Mo (Im-3m), step along [-111] on the (211) surface, unreconstructed, one layer high, from the vicinal (523) surface with terraces 11.1 Å wide by RPBE on rescaled PBEsol geometries (remark: such dipoles came out smaller than the few measured ones) => step dipole moment per repeat unit (positive when it reduces the work function) -0.049 D
amorphous 1:3:2 indium-gallium-zinc oxide, Zn atom (bonded to 4 O; 2.58 Å from the defect) at interstitial H (charge -1; as a hydroxyl; nearest metals Zn at 2.6 Å, In at 2.6 Å, In at 2.7 Å, Ga at 3.0 Å and Ga at 3.1 Å) by LAK on r2SCAN geometries (remark: such values missed their lab check; a learned potential made the glass; metals trap two of the electrons, and in HSE06 such forms are almost never as stable as charge +1) => ⁶⁷Zn C_Q -27.7 MHz
[In(H2O)6]³⁺ + C3H10N2 ⇌ [In(C3H11N2)(OH)(H2O)4]³⁺ + H2O in water, ligand, in any protonation state: 1,3-diaminopropane by ωB97M-V/SMD//B3LYP-D4 with no outer waters (remark: this method missed its lab check; the method's mean absolute error on like measurements is 8.1 log units) => log K for binding at 25 °C 14.8, standard Gibbs energy of reaction (ΔrG°) at 25 °C -84.2 kJ mol⁻¹
amorphous SiO2 with 4.1 OH/nm², reaction [CO2]H* + RuO4 → [CO2]ORuO2(OH)* at a full inhibitor layer of HCOOH (bound by HCOOH + OH* → CHO2* + H2O; 4.1 per nm²), less one molecule per cell,, 1.45 nm² cell, gas at 10 Pa by transition-state theory on HSE06-D3(BJ)//r2SCAN+rVV10 (remark: not checked against measurements; one patch of a glass that a learned potential made; the reference layer relaxed to a lower form; the slab has a lower form; with estimated vibrations) => lg(r_net / s⁻¹) per site, competing pathways excluded, T = 150 °C -1.2, lg(r_net / s⁻¹) per site, competing pathways excluded, T = 250 °C -0.9, lg(r_net / s⁻¹) per site, competing pathways excluded, T = 350 °C -0.7
pristine amorphous InGaZnO4 surface, etch step *Ga + *OH + HBr(g) → *Ga-Br + H2O(g) (HBr turning OH into H2O, with its Br going to Ga; once the site has reacted with 1 HBr), 1.16 nm² cell by HSE06-D3(BJ)//r2SCAN+rVV10 (remark: not checked against measurements; one patch of a glass that a learned potential made; other bonds change too) => lowest reaction energy found among the sites, separated reactants to separated products -1.02 eV
gaseous TaHF4, name: tetrafluorohydridotantalum by binary-encounter-Bethe (BEB) theory on Hartree-Fock orbitals with an ωB97M-V threshold (remark: not checked against measurements; Hartree-Fock's electronic state may differ from DFT's) => total electron ionization cross section at 200 eV 6.77 Å², total electron ionization cross section at 500 eV 4.53 Å², total electron ionization cross section at 1000 eV 2.90 Å²
Pd_2 cluster on Ru(0001) with a 1/4 ML (2×2) O overlayer in hcp hollow sites, lowest form found, unreacted with the surface by RPBE (remark: the same calculation in r2SCAN+rVV10 missed its lab check; this method wrongly makes the bulk metal magnetic) => formation energy per atom with respect to bulk metal 0.51 eV
GaN (P63mc) with Se on 2.78% of the N sites (1.2×10²¹ cm⁻³), periodic array of neutral dopants, at the undoped r2SCAN lattice, no spin-orbit coupling by r2SCAN (remark: the same calculation in HSE06 missed its lab check) => calculated change in Eg on adding as many electrons to the undoped host in jellium -0.023 eV, optical band gap widening (undoped host, same electron concentration, jellium background) 1.509 eV, optical mass of the pristine host at the same free-electron density with compensating jellium 0.462 m_e, unscreened plasma energy ħω_p of the undoped host at the same electron density in jellium 1.91 eV
Me-amd ligand loss from AlH2(Me-amd)* to give AlH2* and Me-amd* on the (111) surface of rhodium, Me-amd: N,N'-dimethylacetamidinate by rev-vdW-DF2 (remark: this method puts whole depositions too far uphill; a bond is so stretched that an adsorbate may be little more than its pieces) => reaction energy with each species adsorbed separately 0.61 eV
gas-phase dissociation HfF4(NHMe2)⁺ (in loosely held pieces) → HfF3(NHMe2)⁺ + F by ωB97M-V//ωB97X-D3(BJ) (remark: not checked against measurements) => 0 K dissociation energy 3.50 eV
N vacancy near the interface of Si3N4 on the polar faces of GaN, 4.0 Å into the amorphous Si3N4 from interface 2, the N face, (000-1), of GaN against Si3N4, at a site bonded to 3 Si by HISS (remark: one site in one model; the same calculation in HSE06 missed its lab check) => Hubbard U of the defect level, U_eff, with q = +1 as the middle charge state 2.34 eV
SiO2 on Si(111), Si atom (bonded to 4 Si at 2.31 to 2.54 Å; 2.5 Å from the defect's centre; 1.6 Å into the Si from the interface) at interstitial H (charge -1; 0.6 Å into the amorphous SiO2 from the interface) in a stack by PBEsol ΔSCF on HSE06 geometries (remark: atoms' shifts narrowly missed their lab check; one small model of the interface; the frozen core made Si's shifts 12% too large in test molecules) => Si 2p core-level binding-energy shift ΔEB from the average peak position inside the pristine silicon -1.17 eV, initial-state contribution to the Si 2p core-level shift relative to the mean line position inside the defect-free Si -1.19 eV, Si 2p XPS shift, screening part (ref. average peak position inside defect-free silicon) 0.02 eV
4H-carborundum, P_{i} diffusion, path: the lowest for long-range travel within one plane, charge -1 by r2SCAN (remark: a rival form or path lies close; not checked against measurements) => lowest eigenvalue of the saddle-point elastic dipole tensor relative to the orientation-averaged ground state (positive for lattice expansion) -16.7 eV, second-largest eigenvalue of the migration dipole tensor P_sad − ⟨Pgs⟩, ground state averaged over its orientations, positive sign for dilation -6.1 eV, largest eigenvalue of ΔPij = Pij(saddle) − ⟨Pij(ground state)⟩ averaged over orientations (positive for lattice expansion) 6.2 eV
polar orthorhombic (Pca21) Hf0.5Zr0.5O2 with Mg on 6.25% of the cation sites and compensating vacancies on 3.12% of the O sites, (001) film at -2% biaxial strain, one quasi-random Hf15Zr15Mg2O62 cell, single domain, axis 1 the long one and 3 along the polarization as counted from fluorite by LDA (remark: not checked against measurements) => piezoelectric stress coefficient e33 0.36 C m⁻², piezoelectric stress coefficient e31 1.74 C m⁻², piezoelectric stress coefficient e32 -1.40 C m⁻², piezoelectric stress coefficient e15 0.38 C m⁻², piezoelectric stress coefficient e24 1.07 C m⁻²
Mo(HBr)NBr2 adsorbed on the Mo/N-terminated (001) surface of β-Mo2N by rev-vdW-DF2 (remark: this method missed its lab check; a bond is so stretched that an adsorbate may be little more than its pieces; some starts fell apart, so it may be short-lived) => energy of formation from Mo(s), HBr(g), NH3(g) and H2(g) -3.70 eV
hafnium(IV) oxide (Pca21, no. 29), V_{Hf}, charge -1, spin 1/2, about C1 symmetry, nucleus: O with 1 O at 1.32 Å and 2 Hf at 2.26 to 2.39 Å, 1.32 Å from the atom with the most spin by r2SCAN on HSE06 geometries (remark: the state is in doubt; the electron may be partly the host's own) => CQ(¹⁷O) -14.4 MHz, net unpaired spin inside the atomic Voronoi polyhedron 0.326 electrons